First-principles data

Task: estimate the ωB97M-V//ωB97X-D3(BJ) result for the gas-phase dissociation ZnEt(SMe) → ZnEt + SMe (remark: not checked against measurements).
Answer: ΔE_diss(0 K) 3.33 eV

Task: estimate the DFT-PBEsol result for wurtzite AlN with La on 8.33% of the cation sites ((0001) film at -2% biaxial strain, one quasi-random Al44La4N48 cell, uniform polarization reversal through the layered hexagonal structure) (remark: the same calculation in r2SCAN+rVV10 missed its lab check; real films switch at far lower fields).
Answer: intrinsic Ec from the steepest slope of the path (forward) 47.3 MV/cm and backward intrinsic coercive field (maximum-slope estimate from the switching path) 45.3 MV/cm

Task: estimate the transition-state theory on ωB97M-V//r2SCAN+rVV10 result for the reaction SiH2* → Si* + H2(g) (elimination from an adsorbed fragment; the group's H leaves with one of its own H atoms) bridging neighbouring atoms of two dimers in one row (Si and Si) on otherwise H-terminated Si(001)-(2×1) (surface supercell of 2.36 nm²) (remark: not checked against measurements).
Answer: log10 k (k in s⁻¹) at 400 °C -1.4, log10 k (k in s⁻¹) at 600 °C 2.0, log10 k (k in s⁻¹) at 800 °C 4.2 and log10 k (k in s⁻¹) at 1000 °C 5.7

Task: estimate the scalar-relativistic r2SCAN result for an isolated neutral Cr–As atom pair (pair energy minus the sum of the isolated-atom energies, lowest state found) (remark: not checked against measurements).
Answer: interatomic potential at 0.25 Å 8426.4 eV, interatomic potential at 0.3 Å 5484.2 eV, interatomic potential at 0.35 Å 3783.1 eV, interatomic potential at 0.4 Å 2608.6 eV, interatomic potential at 0.45 Å 1806.9 eV and interatomic potential at 0.5 Å 1287.7 eV

Task: estimate the rev-vdW-DF2 result for RuF₃ on the (0001) surface of ruthenium (remark: this method missed its lab check on binding energies; some starts fell apart, so it may be short-lived).
Answer: Gibbs free energy change on adsorption (harmonic) at 200 °C and 10 Pa -3.04 eV, Gibbs free energy change on adsorption (harmonic) at 300 °C and 10 Pa -2.74 eV and Gibbs free energy change on adsorption (harmonic) at 400 °C and 10 Pa -2.44 eV

Q: What does RPBE//rev-vdW-DF2 give for the reaction CO2* → CO* + O* on Co(0001) (remark: not checked against measurements)?
A: The ΔE_rxn (species adsorbed separately) is -0.49 eV.

Task: estimate the rev-vdW-DF2//r2SCAN+rVV10 result for methoxo(methyl)bis(methylcyclopentadienyl)hafnium adsorbed on a full inhibitor layer of ethanol (bound by EtOH → C2H5O* + ½ H2; 4.7 per nm²), less one molecule per cell, on clean copper (111) surface (supercell area of 1.48 nm²) (remark: not checked against measurements; the inhibitors move aside, over an unknown barrier).
Answer: E_ads of the molecule (negative = bound) -0.78 eV

Task: estimate the rev-vdW-DF2 result for the Sb_Al defect 2.1 Å beneath the Al/Co-terminated (110) surface of CoAl.
Answer: signed vertical distance of Sb above the clean slab's top atoms -2.04 Å, shift of Sb from its lattice site 0.08 Å, shortest Sb–Co distance 2.43 Å, shortest Sb–Al distance 2.90 Å, AIM atomic charge q_Sb 0.11 e and Δr_max (host atoms) 0.18 Å

Task: estimate the ωB97M-V//ωB97X-D3(BJ) result for the gas-phase dissociation Ru(CO)3(NCMe)⁺ → Ru(CO)3⁺ + MeCN (NCMe: acetonitrile) (remark: not checked against measurements; far from the other functionals).
Answer: energy of dissociation at 0 K 2.29 eV

Q: What does PBEsol on HSE06 geometries give for an O vacancy (charge +2; 0.5 Å into the amorphous SiO2 from the interface; nearest its centre are Al at 2.1 Å, O at 2.5 Å and Si at 2.6 Å) in a stack of amorphous Al2O3 on amorphous SiO2 (remark: atoms' shifts narrowly missed their lab check; one small model of the interface)?
A: The initial-state ΔBE(O 1s) due to the defect (single atom, lower ΔBE of 2 site types 2.8 Å from defect center) is 1.19 eV, the change in O 1s binding energy on introducing the defect (initial-state model, single atom, higher in value of 2 kinds of site 2.8 Å from the defect centre) is 1.27 eV, the defect-induced initial-state Al 2p CLS of a single atom at 3.1 Å from the centre of the defect is 1.33 eV, the defect-induced initial-state Al 2p CLS of a single atom at 3.3 Å from the centre of the defect is 1.10 eV, the initial-state ΔBE(O 1s) due to the defect (single atom, lower ΔBE of 2 site types 3.3 Å from defect center) is 1.27 eV and the change in O 1s binding energy on introducing the defect (initial-state model, single atom, higher in value of 2 kinds of site 3.3 Å from the defect centre) is 1.41 eV.

Task: estimate the PBEsol (partly with r2SCAN force constants) + T-matrix and Boltzmann transport result for a W-on-Al substitution (WAl) in w-aluminium nitride (charge state +1, 2 unpaired electrons, free-carrier scattering neglected, defect concentration 1 × 10²⁰ cm⁻³, directionally averaged) (remark: the same calculation in r2SCAN missed its lab check on dopants that give free carriers; the defect's scattering is probably a little low; leaves out scattering by the defect's spin or reorientation).
Answer: lattice contribution to thermal conductivity at room temperature including boundary scattering with Lb = 20 nm 27.0 W m-1 K-1, lattice contribution to thermal conductivity at room temperature including boundary scattering with Lb = 100 nm 52.0 W m-1 K-1 and lattice contribution to thermal conductivity at room temperature including boundary scattering with Lb = 1000 nm 72.7 W m-1 K-1

Q: What does DFT-PBEsol give for the band of the rock of CH3 bonded to Si (the lower in wavenumber of 2 such; 2 modes per cell) on amorphous SiO2 with 4.1 Si-CH3 per nm² (simulation cell of 1.5 nm²) (remark: such values missed their lab check in r2SCAN+rVV10; one small patch, and a learned potential made the glass)?
A: The harmonic vibrational frequency (intensity-weighted average) is 701 1/cm.

Q: What does RPBE ΔSCF on r2SCAN+rVV10 geometries give for a C atom (in C10H9Ru; bonded to H, 2 C and Ru; one of 9 alike) of the adsorbed product of the step RuCp2 → C10H9Ru* + H* (RuCp2 dissociates at a C-H bond of a ring) on Ir(111) with one fcc-bound O atom per four top-layer Ir atoms (2×2 periodicity) (adsorbate coverage of 0.98 per nm²) (remark: its lab check passed, but had no case like this; the product may have lower forms)?
A: The C 1s BE (vs. EF, one-point calibration to experiment) is 284.39 eV.

Q: What does r2SCAN-D4/SMD//B3LYP-D4 give for the aqueous cleavage of the Hf-N bond of Hf(NH2)3-NHHf(NH2)3 (a cluster model of a nitrogen-rich nitride of Hf) by acid hydrolysis with H3O⁺ (hydrolysis in 1 M etchant with 3 extra explicit solvent waters) (remark: this method missed its lab check; includes the metal's uptake of water; the metal may hold too few waters; forms with a further bridge, which can be much lower, were left out)?
A: The Gibbs free energy of the reactant complex relative to the separated reactants at 25 °C is -485.8 kJ/mol, the Gibbs energy of activation Δ‡G from separated reactants (hafnium–nitrogen bond cleavage, T = 25 °C) is -455.2 kJ/mol and the ΔG of the product complex vs. separated reactants (25 °C) is -470.1 kJ/mol.

Task: estimate the transition-state theory on optB88-vdW//r2SCAN+rVV10 (no better than guessing on published processes) result for the initial uptake of SiH3(NSi2H6) with no inhibitor on Si(100)-(2×1), with one H on each dimer atom versus amorphous Si3N4 with 4.3 NH2 and 4.3 NH per nm² (precursor at 10 Pa) (remark: r2SCAN+rVV10 missed its lab check on sticking probabilities; first steps on ideal surfaces, not a film's selectivity; one patch of a glass that a learned potential made; the slab has a lower form; this approach missed its lab check on selectivity; uptake on Si3N4 may be too low).
Answer: uptake-rate ratio of hydrogen-passivated silicon to Si₃N₄ at 150 °C (log10 scale) -11.3, uptake-rate ratio of hydrogen-passivated silicon to Si₃N₄ at 250 °C (log10 scale) -9.1 and uptake-rate ratio of hydrogen-passivated silicon to Si₃N₄ at 350 °C (log10 scale) -7.6

Task: estimate the r2SCAN+rVV10 result for AlCl₃ on 4H-SiC(0001̄) terminated by one H atom per surface C atom (non-dissociative adsorption, θ = 1.02 nm⁻²) (remark: not checked against measurements).
Answer: adsorption energy relative to ½ Al₂Cl₆ 0.25 eV

Q: What does rev-vdW-DF2 give for *SiCl₂I → *SiCl₂ + *I on C54-TiSi₂(111) (Si-terminated) (remark: not checked against measurements)?
A: The ΔE_rxn (species adsorbed separately) is -0.16 eV.

Q: What does DFT-r2SCAN give for an O atom (bonded to 2 In and 1 Ga; 2.44 Å from the defect) at an O vacancy holding two H (charge +2; as one H on metal and a hydroxyl; the missing O was bonded to 3 In and 1 Zn; nearest metals In at 2.1 Å, In at 2.1 Å, In at 2.6 Å, Zn at 2.7 Å and Ga at 3.2 Å) in amorphous InGaZnO₄ generated with a cooling rate of 3 K/ps (remark: not checked against measurements; a learned potential made the glass; without the cell's charged background, about 0.2 eV higher per unit of positive charge; with the core hole its sign may differ)?
A: The O 1s binding energy shift in the initial-state approximation, relative to the O mean in the pristine film is 0.18 eV and the initial-state oxygen 1s core-electron binding energy minus that of the same atom without the defect is 0.64 eV.

Task: estimate the r2SCAN-D4//ωB97X-D3(BJ) result for gaseous InH2(NHtBu) (name: (tert-butylamido)dihydridoindium) (remark: not checked against measurements).
Answer: IE_v 8.04 eV, adiabatic ionization energy 7.44 eV, adiabatic EA 0.54 eV and negative-ion vertical detachment energy 1.18 eV

Task: estimate the DFT-r2SCAN result for hydrogen interstitial (H_i) in a-In-Ga-Zn-O with In:Ga:Zn = 2:1:3 (Q = -1, μ3-hydroxo, r(M–O) = 1.83, 2.11, 2.47 Å for M = Ga, Zn, In, shortest r(H···O′) = 1.52 Å) (remark: a learned potential made the glass; this method's wavenumbers just missed their lab check).
Answer: harmonic vibrational frequency of the O-H stretch 2713 1/cm, d(O–H) 1.015 Å and QTAIM charge of H 0.63 e

Task: estimate the ωB97X-D3(BJ) result for gaseous GeH(NH2)2⁻ (singlet, anion of: diamidohydridogermanium).
Answer: center-to-ligand Ge-H separation 1.614 Å, center-to-ligand Ge-N separation 1.959 Å, ∠H–Ge–N 93 deg and angle subtended at Ge by two N atoms 103 deg

Task: estimate the DFT-r2SCAN result for wurtzite-type Zn₀.₆₇Mg₀.₃₃O containing Ga at 12.5% of cation sites and charge-balancing cation vacancies at 6.25% of cation sites (no applied stress, one SQS realization with cell contents Zn₂₃Mg₁₆Ga₆O₄₈, uniformly poled (one domain)) (remark: the same calculation in r2SCAN+rVV10 missed its lab check).
Answer: d33 24.3 pm/V, d31 -9.8 pm/V, d15 -9.5 pm/V and effective piezoelectric coefficient d33,f of a clamped film along c 11.61 pm/V

Q: What does LAK ΔSCF on r2SCAN geometries give for a Ga atom (with a share of the trapped electrons; neighbours O at 1.83, 1.89 and 1.91 Å; nearest metal In at 2.92 Å; 1.68 Å from the defect) at an O vacancy (charge 0; the missing O was bonded to 1 In and 2 Ga; nearest metals In at 1.6 Å, Ga at 1.7 Å, Ga at 2.9 Å, In at 3.1 Å and Zn at 3.4 Å) in non-crystalline In–Ga–Zn oxide with [In]:[Ga]:[Zn] = 1:2:1 (remark: not checked against measurements; a learned potential made the glass; includes a lasting rearrangement of the glass)?
A: The Ga 2p BE shift vs. mean Ga BE of the defect-free film is -0.51 eV.

Q: What does scalar-relativistic r2SCAN give for an isolated pair of neutral In and Pt atoms (lowest electronic state found)?
A: The HOMO energy at 0.4 Å is -5.26 eV, the HOMO energy at 0.45 Å is -5.79 eV, the HOMO energy at 0.5 Å is -6.17 eV, the HOMO energy at 0.6 Å is -2.70 eV, the HOMO energy at 0.7 Å is -2.57 eV and the HOMO energy at 0.8 Å is -3.48 eV.

Task: estimate the PBE0-D3(BJ)//ωB97X-D3(BJ) result for the gas-phase dissociative ionization e⁻ + BH3(py) → BH2(py)⁺ + H + 2 e⁻ (py: pyridine) (remark: not checked against measurements).
Answer: thermodynamic threshold energy at 0 K 9.00 eV

Q: What does ωB97M-V/SMD//B3LYP-D4 give for the first transition state in the aqueous cleavage of the Ge-O bond of GeH3-OH by HF (3 further explicit waters, etchant at 1 mol/L, associative path; at this point: Ge-F forms and 2 H transfers)?
A: The WBI(Ge–O_leaving) is 0.55, the intrinsic atomic orbital partial charge on the central germanium atom is 0.81 e, the IAO atomic charge on the departing O atom is -0.90 e and the Ge-F Wiberg bond order (forming bond) is 0.24.

Task: estimate the transition-state theory on optB88-vdW//r2SCAN+rVV10 result for the reaction [C6H5O]* + MoCl5 → Cl* + [C6H5O]MoCl4 at a full inhibitor layer of phenol (bound by phenol + OH* → C6H5O* + H2O; 3.6 per nm²) on amorphous Al2O3 with 7.2 OH per nm² (1.11 nm² cell, gas at 10 Pa) (remark: not checked against measurements; from a constrained structure, not a true saddle; one patch of a glass that a learned potential made; the constraint may raise the top; the products lie above the transition state; the slab has a lower form; with estimated vibrations).
Answer: base-10 logarithm of the per-site net rate in s⁻¹ at 250 °C, assuming no competing reactions -3.8, base-10 logarithm of the per-site net rate in s⁻¹ at 400 °C, assuming no competing reactions -3.5 and base-10 logarithm of the per-site net rate in s⁻¹ at 550 °C, assuming no competing reactions -3.3

Q: What does DFT-HSE06 give for Au in an interstitial position (Auᵢ) in beta-trisilicon tetranitride (charge 0, spin 1/2, about C3h symmetry, nucleus: Si with 4 N at 1.73 to 1.77 Å, 2.7 Å from the atom with the most spin, mean of 3 alike) (remark: the isotropic part lacks core polarization)?
A: The weakest principal silicon-29 hyperfine coupling is 2.13 MHz, the intermediate-magnitude principal value of the ²⁹Si hyperfine tensor is 3.92 MHz and the largest-magnitude principal value of the ²⁹Si hyperfine tensor is 4.15 MHz.

Q: What does rev-vdW-DF2 give for SiCl₄ on (110)-oriented tetragonal MoSi₂ with a mixed Mo/Si terminating layer (remark: this method missed its lab check on binding energies)?
A: The Gibbs free energy change on adsorption (harmonic) at 200 °C and 10 Pa is -0.64 eV, the Gibbs free energy change on adsorption (harmonic) at 300 °C and 10 Pa is -0.41 eV and the Gibbs free energy change on adsorption (harmonic) at 400 °C and 10 Pa is -0.18 eV.

Q: What does r2SCAN+rVV10 give for H-covered NiAl(110) at a coverage of 4.3 H atoms/nm², starting from the clean surface (cell area 0.92 nm²) (remark: this method missed its lab check on level shifts)?
A: The work function is 4.64 eV and the work function change relative to the unmodified surface is -0.24 eV.

Task: estimate the BEEF-vdW on rev-vdW-DF2 geometries result for an ordered monolayer of the amine C8H19N (R-NH2 → RNH2*, R = octyl) on adsorbate-free TiN(100) (remark: this kind of calculation missed its lab check).
Answer: surface density that minimises the energy per adsorbed molecule (3.2, 3.74 and 4.48 compared) 3.20 molecules/nm²

Q: What does HSE06-D3(BJ) on r2SCAN+rVV10 geometries give for the ML BN/ML Al₂Se₃ vdW heterostructure (Al₂Se₃ in the polar α-In₂Se₃ phase) (√7×√7 on √3×√3 cells, rotated by 11°, the polar layer strained to fit, the polar layer's dipole away from BN, which lies on its sixfold side) (remark: not checked against measurements)?
A: The V(top vacuum) − V(bottom vacuum) is -1.760 V.